Simulation summary

crystal  space group  system  theory  remark  result
Cu  Fm-3m  freestanding [110]-oriented nanowire, 1.15 nm in diameter,, 23 atoms per repeat, 300 K, current along the wire, by projection on atomic spheres  r²SCAN  -  share of the ballistic conductance (on the undercoordinated atoms) 63.0 %
Ir  Fm-3m  free-standing (110) slab, 1.09 nm thick,, 8 atomic layers, with 9.5 N atoms/nm² adsorbed in an ordered layer on the top face, 300 K, current along [1-10], by projection on atomic spheres  r²SCAN  the adsorbed layer is unstable against desorbing as molecules  share of the ballistic conductance (layer 6 from the top) 11.0 %; share of the ballistic conductance (layer 7 from the top) 13.4 %; share of the ballistic conductance (layer 8 from the top) 15.9 %
CoSi2  Fm-3m  free-standing (111) slab, 3.07 nm thick,, 30 atomic layers, both faces Si-terminated and cut 0.77 Å above the next Co layer, with 8.2 N atoms/nm² adsorbed in an ordered layer on the top face, 300 K, current along [10-1], by projection on atomic spheres  r²SCAN  the adsorbed layer is unstable against desorbing as molecules  share of the ballistic conductance (layer 30 from the top, Si) 1.9 %
Rh  Fm-3m  free-standing (110) slab, 2.29 nm thick,, 17 atomic layers, 300 K, current along [1-10], by projection on atomic spheres  r²SCAN  magnetic here, unlike the bulk, perhaps spuriously; functionals differ widely on its moments  share of the ballistic conductance (layer 7 from the top) 6.1 %; share of the ballistic conductance (layer 8 from the top) 5.8 %; share of the ballistic conductance (layer 9 from the top) 5.6 %
Mo  Im-3m  free-standing 3.94 nm thick (100) film, 25 atomic layers, 300 K, current along [001], by projection on atomic spheres  r²SCAN  -  share of the ballistic conductance (layer 7 from the top) 3.8 %; share of the ballistic conductance (layer 8 from the top) 3.5 %; share of the ballistic conductance (layer 9 from the top) 3.7 %; share of the ballistic conductance (layer 10 from the top) 3.4 %; share of the ballistic conductance (layer 11 from the top) 3.7 %; share of the ballistic conductance (layer 12 from the top) 3.5 %